First-principles data

When the neutral V_Zr defect in Zr3RhCu2Al3 intermetallic (space group P31m, #157) (27-atom cell) is calculated with mTASK, the density of states within about 0.4 eV of the Fermi level is 0.601 states/eV per atom.
We ran LDA on the Hf_Ti defect in Ti3Ir2Sn3 intermetallic (space group P-62m, #189) (1 in 9) and found that its density of states within about 0.4 eV of the Fermi level is 0.735 states/eV per atom.
When a neutral Nb vacancy in TiTa2NbMo4 (space group R-3m) (32-atom cell) is calculated with r2SCAN, the density of states within about 0.4 eV of the Fermi level is 0.913 states/eV per atom.
We ran PBEsol on the Li_Zn defect (4-fold site) in Ba2Au4AgZn3 intermetallic (space group C222, #21) (1 in 9) and found that its density of states within about 0.4 eV of the Fermi level is 0.402 states/eV per atom.